non-crystalline GeSe, reaction Ge-Se + CH3OH → Ge-OCH3 + H-Se of one molecule with one Ge-Se bond, at one 2.41 Å bond picked for a low transition state and for a low product, with the attacked Ge bonded to 1 Se and 3 Ge, and the leaving Se to 2 Ge at an angle of 113° to the bond by r2SCAN on r2SCAN+rVV10 geometries (remark: barely checked against measurements; a learned potential made the glass; probably about 0.2 eV too low, to judge by coupled cluster on molecules; the attacked bond doesn't fully break) → transition-state energy (relative to the free gas and the empty glass) 1.26 eV, activation barrier (from the molecule's lowest state beside the bond) 1.65 eV
NH-terminated TiN(111) with NH at every N site of the next layer, reaction N-Ti(NEtMe)3* + NH3 → N-Ti(NH2)(NEtMe)2* + HNEtMe (co-reactant's ligand exchange; following N-H* + Ti(NEtMe)4 → N-Ti(NEtMe)3* + HNEtMe; the grafted Ti is bonded to one N of the surface), 0.93 nm² cell by transition-state theory on r2SCAN+rVV10 (remark: this method missed its lab check on barriers; a lower path may exist) → log10 of the rate of crossing the barrier in s⁻¹ (from the gas at 1 Torr, per free site, 100 °C) -17.3, log10 of the rate of crossing the barrier in s⁻¹ (from the gas at 1 Torr, per free site, 200 °C) -13.2, log10 of the rate of crossing the barrier in s⁻¹ (from the gas at 1 Torr, per free site, 300 °C) -10.6, log10 of the rate of crossing the barrier in s⁻¹ (from the gas at 1 Torr, per free site, 400 °C) -8.7, log10 of the rate constant of crossing the barrier in s⁻¹ (from the adsorbed state, 100 °C) -12.2, log10 of the rate constant of crossing the barrier in s⁻¹ (from the adsorbed state, 200 °C) -7.3
gas-phase oxidative addition CuCp + SiH2Cl2 → CuH(SiHCl2)Cp by PBE0-D3(BJ)//ωB97X-D3(BJ) (remark: the same calculation in ωB97M-V missed its lab check on transition metals' reaction enthalpies; a species has a lower, rearranged form; a species is a high-lying triplet, not what would really form) → reaction enthalpy at 298 K 126.9 kJ/mol
clean wurtzite ZnO(101̄0), W atom (in F5W; bonded to 5 F, and to O of the surface) of the adsorbed product of the step WF6 → WF5* + F*, coverage 0.75 per nm² by r2SCAN on r2SCAN+rVV10 geometries (remark: the product may have lower forms) → Bader charge of W (ground state) 3.32 e
InGaZnO4, recoiling O atom, layered, Ga/Zn-ordered structure, axes b < a < c, bonded to 1 Ga and 3 In, 182-atom cell at 0 K, kicked about 3° off [-100], 28° from pointing at a bonded neighbour, on a line that passes 1.1 Å from the In atom 2.0 Å ahead, one trajectory after a recoil of 22.6 eV by r2SCAN molecular dynamics (remark: may be off, as a trajectory didn't conserve energy well) → distance of the struck atom from its site (at 27.87 fs) 2.49 Å, distance of the struck atom from its site (at 41.47 fs) 2.70 Å, distance of the struck atom from its site (at 61.81 fs) 2.77 Å, distance of the struck atom from its site (at 94.44 fs) 2.67 Å, distance of the struck atom from its site (at 140.98 fs) 2.34 Å, distance of the struck atom from its site (at 210.35 fs) 1.73 Å
amorphous Al2O3 with 7.2 OH per nm², surface O atom (bonded to H and Al, and to Mo of the adsorbate; 0.5 Å below the adsorbate-free surface's top heavy atom) beside intact adsorbed MoCl5, coverage 0.90 per nm² by r2SCAN+rVV10 (remark: one small patch, and a learned potential made the glass; the surface is metastable, as it has a lower form) → bond length O-H 0.97 Å, bond length O-Al 1.91 Å, bond length O-Mo (to the adsorbate) 2.09 Å
decomposition of surface-bound CH₃CH₂I to surface-bound CH₂CH₂I and H on Ru(0001) with 4.9 coadsorbed I atoms per nm², 1.02 nm² cell by rev-vdW-DF2 (remark: this method missed its lab check on clean surfaces' barriers; an adsorbed state may be short-lived) → reverse activation barrier from the separately adsorbed products 0.57 eV
non-crystalline In-Zn oxide of metal composition In:Zn = 5:1, Zn atom (bonded to 5 O at 1.93 to 2.36 Å), defect-free, quenched sample 3 by r2SCAN (remark: such values missed their lab check; a learned potential made the glass) → quadrupole coupling C_Q of ⁶⁷Zn 17.0 MHz, field-gradient asymmetry η 0.46